## Ca₃CuIrO₆ (space group C2/c), (010)-oriented surface, outermost layer Ca₂O₂, subsurface Ca
r²SCAN results
tensile surface stress τ averaged over in-plane directions: 2.1 N/m

## SrIrSi₂ (space group Cmcm), (110)-oriented surface, outermost layer Sr, subsurface Si
r²SCAN results
tensile surface stress τ averaged over in-plane directions: 0.8 N/m

## cubic perovskite SrCoO₃ (space group Pm3̄m), (210)-oriented surface, outermost layer half a layer of SrO, subsurface CoO₂
r²SCAN results
tensile surface stress τ averaged over in-plane directions: -0.8 N/m

## Sc₂BiSb (space group P6₃/mmc), (101̄0)-oriented surface, outermost layer Bi (out of Sc₂Bi), subsurface 2 Sc (out of Sc₂Bi) and 2 Sb
r2SCAN+rVV10 results
tensile surface stress τ averaged over in-plane directions: 0.5 N/m

## HfZr₂C₃ (space group C2/m), (010)-oriented surface, outermost layer HfZrC₂, subsurface Zr₂C₂
r²SCAN results
tensile surface stress τ averaged over in-plane directions: 1.2 N/m

## YFe2Ge2 (space group I4/mmm), (101) surface, ending in half a plane of Y over Fe
r²SCAN results
tensile surface stress τ averaged over in-plane directions: -0.2 N/m

## cubic CaTiO₃, (210)-oriented surface, outermost layer half a layer of CaO, subsurface TiO₂
r²SCAN results
tensile surface stress τ averaged over in-plane directions: 1.4 N/m

## FeCo₆Al₅ (space group Cmmm), (001)-oriented surface, outermost layer half a layer of Al, subsurface 3 Co
r²SCAN results
tensile surface stress τ averaged over in-plane directions: 2.5 N/m

## Nd₃Ni₂Sn₇ (space group Cmmm), (151)-oriented surface, outermost layer Ni, subsurface NdSn₃
r²SCAN results
tensile surface stress τ averaged over in-plane directions: 0.6 N/m

## ε-Cu3Sb (space group Pmmn), (011) surface, ending in Cu over Cu and Cu
r²SCAN results
tensile surface stress τ averaged over in-plane directions: 0.9 N/m

## CH₃O₃PPb (space group R3̄), (101̄0)-oriented surface, outermost layer H (out of H₂O), subsurface H, HC (out of H₃CPO), H, H, CO, O (out of HO), H₂P (out of H₂CP), Pb, O, HO (out of H₂O) and CO
r2SCAN+rVV10 results
tensile surface stress τ averaged over in-plane directions: 0.1 N/m

## Cs₄B₉S₉ (space group P1̄), (100)-oriented surface, outermost layer Cs₃S, subsurface S
r²SCAN results
tensile surface stress τ averaged over in-plane directions: 0.3 N/m